Calculated properties

[GGA-PBEsol] hexagonal tantalum tin selenide TaSnSe2 (11-20) surface (#187), 10.2 Å thick film: surface energy = 1.0 J m-2
[LDA] monoclinic intermetallic Ba2Au6AgZn (010) surface (#12), 6.9 Å thick film: surface energy = 1.0 J m-2
[r²SCAN] orthorhombic-I zirconium dioxide (010) surface (#61), 15.1 Å thick film: surface energy = 1.9 J m-2 [experiment: ZrO2 (monoclinic, P21/c): mean surface energy 3.4 J/m² (surface enthalpy, anhydrous surface, averaged over facets, calorimetry on nanoparticles)]
[r2SCAN+SOC] CsCl-type ScAu (110) surface, 9.5 Å thick film (remark: doubtful: it includes the strain energy of another functional's geometry): surface energy = 1.2 J m-2
[HSE06] trigonal hafnium titanium bismuth phosphide HfTi3Bi2P2 (11-20) surface (#156), 5.5 Å thick film (remark: doubtful: it includes the strain energy of another functional's geometry): surface energy = 1.4 J m-2
[WC] tetragonal intermetallic LaGaAl3 (100) surface (#107), 6.4 Å thick film (remark: doubtful: it includes the strain energy of another functional's geometry): surface energy = 1.0 J m-2
[LDA] monoclinic yttrium zinc selenide Y6ZnSe5 (010) surface (#12), 18.2 Å thick film (remark: doubtful: it includes the strain energy of another functional's geometry): surface energy = 1.1 J m-2
[r²SCAN] tetragonal cesium sodium telluride CsNaTe (100) surface (#129), 5.2 Å thick film: surface energy = 0.2 J m-2
[r²SCAN] Nb2Ni2GeSi (Pmc21), (110) surface, 9.8 Å film: surface energy = 2.7 J m-2
[r²SCAN] In3GaPSb3 (Cm), (010) surface, 4.4 Å film: surface energy = 0.4 J m-2
[MACE-MPA-0 (machine-learned potential)] TiPd7Cu4 (P-3m1), (10-10) surface, 3.7 Å film: surface energy = 1.5 J m-2
[CHGNet 0.3.0 (machine-learned potential)] trigonal uranium bismuth oxide UBi2O6 (11-20) surface (#164), 7.7 Å thick film: surface energy = 0.3 J m-2